Simulation summary

hexagonal Ca<sub>3</sub>SeC<sub>3</sub> in #187 | GGA-PBEsol | mean atomic volume: 18.4 Å3/atom